Computed values

formula  space group  case  method  remark  result
the aqueous cleavage of the Si-Si bond of SiH2(OH)-SiF3 (a cluster model of silicon) by HF2⁻  -  3 further explicit waters, etchant at 1 mol/L, an alternative to the lowest path found, associative path  LC-ωPBE-D3(BJ)/SMD//B3LYP-D4  this method missed its lab check  overall free-energy barrier ΔG‡ (25 °C, largest climb from the reactants or any earlier minimum) 41.8 kJ mol⁻¹
H* + WCl5* → HCl* + WCl4* on Si-terminated tetragonal WSi2(112)  -  -  harmonic transition-state theory on rev-vdW-DF2  this method missed its lab check on barriers; close to its periodic image, so may depend on the cell's size; only an estimate, as no saddle converged; a reactant or product has no intact minimum  log10 of the forward rate constant in s⁻¹ at 200 °C, per site at unit coverages -6.9; log10 of the forward rate constant in s⁻¹ at 300 °C, per site at unit coverages -3.3; log10 of the forward rate constant in s⁻¹ at 400 °C, per site at unit coverages -0.7
loss of one H atom from adsorbed CH3O to the surface, forming HCHO* and H*, on Si-terminated NbSi2(10-12)  -  -  optB88-vdW//rev-vdW-DF2  not checked against measurements; the surface itself rearranges  reaction energy relative to isolated adsorbed species, without coadsorbate interactions 0.23 eV
amorphous HfO2 with 6.7×10¹⁴ OH/cm²  -  bis(ethylcyclopentadienyl)ruthenium adsorbed on a full inhibitor layer of trimethoxy(propyl)silane (bound by Si(nPr)(OMe)3 + H* → SiC5H13O2* + CH4O; 2.5 per nm²), less one molecule per cell,, 1.19 nm² supercell, gas pressure 10 Pa  transition-state theory on optB88-vdW//r2SCAN+rVV10  not checked against measurements; one patch of a glass that a learned potential made; with estimated vibrations  common logarithm of the fraction of sites occupied by the intact molecule at equilibrium at 250 °C, disregarding reactions -3.0
trigonal Te  P3121  interstitial Si  HSE06  -  d_min(Si–Te), q = +2 2.53 Å; d_min(Si–Te), q = +1 2.45 Å; d_min(Si–Te), q = 0 2.49 Å; d_min(Si–Te), q = -2 2.41 Å
gas-phase abstraction TaH3Cp2 + H → TaH2Cp2 + H2  -  -  transition-state theory with Eckart tunneling on ωB97M-V//ωB97X-D3(BJ)  not checked against measurements; strong spin-orbit coupling is left out  log₁₀ of the rate coefficient in cm³ molecule⁻¹ s⁻¹ at 100 °C in the high-pressure limit -10.5; log₁₀ of the rate coefficient in cm³ molecule⁻¹ s⁻¹ at 200 °C in the high-pressure limit -10.4; log₁₀ of the rate coefficient in cm³ molecule⁻¹ s⁻¹ at 300 °C in the high-pressure limit -10.3; log₁₀ of the rate coefficient in cm³ molecule⁻¹ s⁻¹ at 400 °C in the high-pressure limit -10.2
HF-aided aqueous reaction of water with the SiGe model cluster SiH2(GeH3)-GeH3 that breaks the Si–Ge bond  -  3 more waters included explicitly, 1 mol dm⁻³ etchant, proceeds directly with no adduct  PBE0-D3(BJ)/SMD//B3LYP-D4  this method missed its lab check; the change with temperature is unreliable; ωB97M-V's barriers for Ge and SiGe are far above those from measured etch rates  log10 of the reaction rate per bond in 1/s from the Eyring equation at 80 °C with 1 M etchant -6.8
CCCHCHCHCO* → CCHCHCHCC* + O* on Cu(111)  -  -  r2SCAN+rVV10//rev-vdW-DF2  the same calculation in rev-vdW-DF2 missed its lab check  E_TS − E_IS, with the adsorbed reactant as initial state 0.84 eV
the reaction Ru(CH2CHCHCH2)* + O* → Ru* + CH2CHCHCH2O* on Ru(0001)  -  -  optB88-vdW//rev-vdW-DF2  this method puts whole depositions too far uphill  reaction energy relative to isolated adsorbed species, without coadsorbate interactions 0.74 eV
cyclo[CH(SiI2)CHCHCHCH](ad) → C5H5(ad) + SiI2(ad) step on the Si termination of hexagonal MoSi2(10-11)  -  -  rev-vdW-DF2  this method missed its lab check; the surface itself rearranges  E_TS − E_IS, with the adsorbed reactant as initial state 0.84 eV
fluorinated wurtzite ZnO(10-10), with 11.9 F per nm²  -  surface Zn atom (bonded to 2 O and 2 F, and to Cl of the adsorbate; 2.7 Å below the adsorbate-free surface's top heavy atom) beside reacted MoO2Cl2 (split into ClMoO2 (on F, O and Zn) and Cl (on Zn)), adsorbed at an areal density of 0.75/nm²  PBEsol ΔSCF on r2SCAN+rVV10 geometries  its lab check passed, but had no case like this; the surface is metastable, as it has a lower form; other products may be lower  Zn 2p3/2 binding energy shift relative to the substrate peak 0.66 eV
gas-phase ion-pair formation e⁻ + ZnCp → Zn⁺ + Cp⁻ + e⁻  -  -  CCSD(T)//ωB97X-D3(BJ)  not checked against measurements  thermochemical reaction threshold ΔE(0 K) 8.51 eV
hydroxylated bixbyite In2O3(111), with 3.4 bridging OH per nm²  -  Hf atom (in C6H18HfN3; bonded to 3 N, and to 2 O of the surface) of the adsorbed product of the step O-H* + Hf(NMe2)4 → O-Hf(NMe2)3* + HNMe2, coverage 0.56 per nm²  r2SCAN ΔSCF on r2SCAN+rVV10 geometries  not checked against measurements; the product may have lower forms; less sure for a transition metal in a compound  ΔE_b(Hf 4f7/2) with respect to Hf with 4 N nearest neighbors in gaseous Hf[N(CH3)2]4 -0.56 eV; initial-state part of the Hf 4f7/2 shift (relative to Hf bonded to 4 N in gaseous Hf(NMe2)4) 0.25 eV; final-state (screening) part of the Hf 4f7/2 shift (relative to Hf bonded to 4 N in gaseous Hf(NMe2)4) -0.81 eV
Cu(C3H2O4)2(H2O)²⁻ ion in water solution  -  square pyramidal, doublet, ligand bound by 4 carboxyl O; ligand, in any protonation state: malonate  ωB97M-V/SMD//B3LYP-D4 with no outer waters  -  lowest copper–carboxyl oxygen Wiberg bond order 0.21; highest Cu–O(carboxyl) Wiberg bond order 0.22; WBI(Cu–OH₂) 0.05
amorphous In-Ga-Zn oxide (In:Ga:Zn = 5:1:3)  -  O atom (bonded to 2 In and 2 Zn; to 3 In and 2 Zn without the defect; 2.88 Å from the defect) at an O vacancy holding one H (charge -1; as H on metal; the missing O was bonded to 3 In and 1 Zn; nearest metals In at 1.9 Å, Zn at 2.3 Å, In at 2.3 Å, In at 2.5 Å and In at 3.7 Å)  HSE06 on r2SCAN geometries  such values missed their lab check; a learned potential made the glass; it may ionize in a larger cell; metals trap two of the electrons, and in HSE06 such forms are almost never as stable as charge +1  NQCC C_Q for ¹⁷O 5.13 MHz
α-quartz SiO2(0001) surface at a geminal hydroxyl coverage of 9.7 nm⁻²  -  Hf atom (in C12H33HfN4; bonded to 4 N, and to O of the surface) of reacted Hf(NEtMe)4 (turned into C12H33HfN4 (with H from the slab, on O)), adsorbed at an areal density of 0.70/nm²  HSE06 ΔSCF on r2SCAN+rVV10 geometries  not checked against measurements; other products may be lower; less sure for a transition metal in a compound  Hf 4f7/2 binding energy shift relative to Hf bonded to 4 N in gas-phase Hf(NEtMe)4 0.51 eV